[PET-OMat-S (machine-learned potential)] V2MoReS8, nanosheet (remark: doubtful): alloy formation energy referenced to the corresponding Mo3ReS8 and V3ReS8 sheets = -15.42 meV per atom